With G0W0@ωB97X-D3(BJ)//ωB97X-D3(BJ), we obtain for gaseous MoMeF4 (name: tetrafluoro(methyl)molybdenum) (remark: not checked against measurements) a binding energy of occupied level 1 (counted from the highest, with levels of like energy grouped) of 9.8 eV, a binding energy of occupied level 2 (counted from the highest, with levels of like energy grouped) of 12.4 eV, a binding energy of occupied level 3 (counted from the highest, with levels of like energy grouped) of 14.3 eV, a binding energy of occupied level 4 (counted from the highest, with levels of like energy grouped) of 14.4 eV, a binding energy of occupied level 5 (counted from the highest, with levels of like energy grouped) of 14.4 eV and a binding energy of occupied level 6 (counted from the highest, with levels of like energy grouped) of 14.7 eV. With ωB97X-D3(BJ), we obtain for the gas-phase oxidative addition NbHCp2 + H2O → NbH2Cp2(OH) a reaction entropy at 298 K and 1 bar of -170.2 J/(mol K) and a zero-point contribution to the reaction enthalpy of 9.1 kJ/mol. With hybrid DFT (HSE06), we obtain for Bi replacing S (Bi_{S}) in cubic CdS (F-43m) a distance from the Bi atom to its nearest neighbour, Cd (charge 0) of 2.75 Å, a displacement of the Bi atom from the lattice site (charge 0) of 0.02 Å, a distance from the Bi atom to its nearest neighbour, Cd (charge -1) of 2.70 Å and a displacement of the Bi atom from the lattice site (charge -1) of 0.03 Å. With CCSD(T)//ωB97X-D3(BJ), we obtain for the gas-phase dissociation Ir(allyl)(CO)2 → Ir(allyl)(CO) + CO (remark: not checked against measurements) a bond dissociation energy at 0 K of 2.43 eV. Calculations on an In atom (bonded to 6 O at 2.09 to 2.58 Å) in amorphous In-Ga-O with In:Ga = 2:1 (defect-free quenched configuration #6) with r²SCAN with semicore states (remark: such values missed their lab check, which had only other elements; a learned potential made the glass) yield a quadrupole coupling C_Q of ¹¹⁵In of 256 MHz. With DFT-PBEsol, we obtain for (Be, Hf) co-doped layered hexagonal AlN with 8.33% Be and 8.33% Hf on the cation sites, layers held flat (cell and ions relaxed to zero stress, single Al40Be4Hf4N48 SQS cell) (remark: not checked against measurements) a lattice constant a of 3.309 Å and a lattice constant c of 4.229 Å. With r²SCAN+rVV10, we obtain for the removal of one surface atom as AlBr3(g) on clean Al(100) surface after uptake of 12.6 Br atoms/nm² (cell area 1.27 nm²) (remark: not checked against measurements; a rebuilt layer, which a real surface needn't reach; an upper bound) a removal energy (at the easiest site found, with any ligands taken from the surface) of 0.87 eV. With r²SCAN on HSE06 geometries, we obtain for the complex formed by C replacing Al and Y replacing Al (C_{Al}–Y_{Al}) in corundum (Al2O3) (charge +2, spin 1/2, about C1 symmetry, nucleus: O with 2 Al at 1.76 to 1.81 Å and 1 Y at 2.02 Å, 2.39 Å from the atom with the most spin) a quadrupole coupling eQVzz/h of ¹⁷O of -1.78 MHz and a net spin on the atom (in its Voronoi cell) of 0.116 electrons. Calculations on the etch step *HfF + HF(g) → *HfF-F + H (on 1 O), where F is shared with Hf (HF splitting its H-F bond; once the site has reacted with 1 HF) on clean amorphous HfO2 surface (cell area 1.19 nm²) with r²SCAN+rVV10 (remark: one patch of a glass that a learned potential made) yield a Bader charge of the reacting O atom at the transition state of -1.35 e, a Bader charge of the reacting Hf atom at the transition state of 2.74 e, a Bader charge of the reacting F atom at the transition state of -0.77 e and a Bader charge of the reacting H atom at the transition state of 0.66 e. Calculations on the complex formed by Si replacing Hf and W replacing Hf (Si_{Hf}–W_{Hf}) in ordered Hf0.5Zr0.5O2 (Pc) (polar orthorhombic phase, Hf and Zr in alternate (001) planes, charge +2, C1 symmetry, local vibrational mode: the highest of 3 found about its light atoms) with PBEsol at r²SCAN's lattice (remark: its lab check passed, but had no case like this) yield a harmonic wavenumber (96-site cell, one k-point) of 859 cm-1. With LAK on r²SCAN geometries, we obtain for a Ga atom (bonded to 5 O; 2.27 Å from the defect) at interstitial H (charge +1; as a hydroxyl; nearest metals Ga at 2.3 Å, Zn at 2.6 Å, Zn at 2.6 Å, Ga at 3.0 Å and Zn at 3.3 Å) in amorphous Ga-Zn oxide (Ga:Zn = 2:1) (remark: such values missed their lab check; a learned potential made the glass) a quadrupole coupling C_Q of ⁷¹Ga of 11.7 MHz. Calculations on a vacancy of O next to interstitial H in ZrSiO4 (I41/amd) (charge +1, Cs symmetry) with PBEsol at r²SCAN's lattice (remark: the H fills the vacancy) yield a bond length H-Si (at the defect) of 1.544 Å. With G0W0@ωB97X-D3(BJ)//ωB97X-D3(BJ), we obtain for gaseous Mg(iPr-amd)2 (name: bis(N,N'-diisopropylacetamidinato)magnesium) (remark: not checked against measurements) a binding energy of occupied level 20 (counted from the highest, with levels of like energy grouped) of 19.8 eV, a binding energy of occupied level 21 (counted from the highest, with levels of like energy grouped) of 22.1 eV, a binding energy of occupied level 22 (counted from the highest, with levels of like energy grouped) of 23.1 eV, a binding energy of occupied level 23 (counted from the highest, with levels of like energy grouped) of 23.2 eV, a binding energy of occupied level 24 (counted from the highest, with levels of like energy grouped) of 24.6 eV and a binding energy of occupied level 25 (counted from the highest, with levels of like energy grouped) of 26.4 eV. Calculations on I adatom on Rh(111) with a preadsorbed N,N′-dimethylacetamidinate coverage of 2.5 nm⁻² (1.57 nm² cell, Me-amd: N,N'-dimethylacetamidinate) with r²SCAN+rVV10//rev-vdW-DF2 (remark: the same calculation in rev-vdW-DF2 missed its lab check on clean surfaces; the slab's lower magnetic state isn't used) yield an adsorption energy (negative if bound) of -3.66 eV. With hybrid DFT (HSE06), we obtain for V_Ge near the SiO2/Si0.5Ge0.5(001) interface with Si0.5Ge0.5 coherently strained to Si (6.4 Å into Si0.5Ge0.5 from interface 1, local environment 2 Ge + 2 Si) (remark: one site in one model) a net spin moment (charge state -1) of 1 μB, a shortest distance across the vacancy, Si-Ge (charge state -1) of 2.95 Å and a largest Hirshfeld spin of one atom, on Si (charge state -1) of 0.22 μB. Calculations on the complex formed by Nb replacing Zr and F in an interstitial position (Nb_{Zr}–F_{i}) in monoclinic ZrO2 (charge -2, spin 1, about C1 symmetry, nucleus: O with 3 Zr at 2.14 to 2.22 Å and 1 Nb at 2.22 Å, 2.22 Å from the atom with the most spin) with hybrid DFT (HSE06) yield a principal ¹⁷O hyperfine value (smallest in size) of -0.81 MHz, a principal ¹⁷O hyperfine value (middle in size) of 1.24 MHz, a principal ¹⁷O hyperfine value (largest in size) of 4.60 MHz and a core-polarization part of the isotropic ¹⁷O hyperfine coupling of 1.02 MHz. With HSE06-D3//r²SCAN+rVV10, we obtain for NH2 adsorbate on the (110) face of fluorinated rutile GeO2, 5.6 terminal F/nm² and 5.6 bridging F/nm² (coverage 0.93 × 10¹⁴ cm⁻², molecular state) (remark: not checked against measurements; depends on the slab's thickness) an adsorption energy (negative if bound) of -0.27 eV. With hybrid DFT (HSE06), we obtain for Bi on Si's site in beta-Si3N4 (P63/m) (charge 0, spin 1/2, about Cs symmetry, nucleus: Si with 4 N at 1.69 to 1.76 Å, 1.69 Å from the atom with the most spin, mean of 2 alike) (remark: this charge is never the stable one) a net spin on the atom (in its Voronoi cell) of 0.003 electrons, a net s spin on the atom (in its PAW sphere) of -0.001 electrons and a net d spin on the atom (in its PAW sphere) of 0.002 electrons. Calculations on S on O's site in beta-Ga2O3 (C2/m) (charge +3, spin 1/2, on the O site with 3 Ga at a mean 1.91 Å, about C1 symmetry, nucleus: Ga with 5 O at 1.88 to 2.03 Å, 2.92 Å from the atom with the most spin) with r²SCAN on HSE06 geometries (remark: this charge is never the stable one; the isotropic part lacks core polarization; in a test radical the isotropic part was over 25% off the all-electron value) yield an isotropic ⁶⁹Ga hyperfine coupling a of -18.7 MHz and an axial ⁶⁹Ga hyperfine coupling b (A∥ = a + 2b) of 1.04 MHz. With HSE06+D3(BJ), we obtain for W on Hf's site near the interface of amorphous HfO2 on monolayer WS2 (2.8 Å into the amorphous HfO2 from interface 1, at a site bonded to 6 O) (remark: one site in one model; not converged with the cell's size; this method missed its lab check) an effective correlation energy U (charge +1) of 0.99 eV. Calculations on one impact of a neutral 25 eV H atom on pristine Mo(110) (perpendicular impact, aimed 0.87 Å laterally from a surface Mo at the very top and 0.84 Å from a deeper Mo 2.1 Å beneath the top, 0 K slab, at the instant of greatest force on the projectile) with r²SCAN molecular dynamics (remark: one trajectory, not a mean; leaves out the loss to the electrons, which may be larger) yield a force on the projectile of 112.1 eV/Å, a distance from the projectile to the nearest Mo atom of 0.81 Å and a kinetic energy of the projectile of 2.34 eV. Calculations on the complex formed by B replacing Al and C replacing N (B_{Al}–C_{N}) in wurtzite AlN (P6_3mc) (charge +2, spin 1/2, about Cs symmetry, nucleus: N with 4 Al at 1.86 to 1.93 Å, 3.32 Å from the atom with the most spin, mean of 2 alike) with DD-PBE0 on HSE06 geometries (remark: the sign means little, as η is near 1) yield a quadrupole coupling eQVzz/h of ¹⁴N of 0.47 MHz. With hybrid DFT (HSE06), we obtain for Mn replacing B (Mn_{B}) in BN (F-43m) (charge -1, spin 5/2, about Td symmetry, nucleus: B with 4 N at 1.56 to 1.57 Å, 4.42 Å from the atom with the most spin, mean of 12 alike) (remark: in a test radical the isotropic part was over 25% off the all-electron value) a principal ¹¹B hyperfine value (smallest in size) of -0.21 MHz, a principal ¹¹B hyperfine value (middle in size) of -0.28 MHz, a principal ¹¹B hyperfine value (largest in size) of 0.56 MHz and a core-polarization part of the isotropic ¹¹B hyperfine coupling of -0.01 MHz. With DD-RSH-CAM, we obtain for Fe in an interstitial position (Fe_{i}) in YAG (Y3Al5O12) (Ia-3d) (remark: this charge state isn't settled) a distance from the Fe atom to its nearest neighbour, O (charge +6) of 1.85 Å.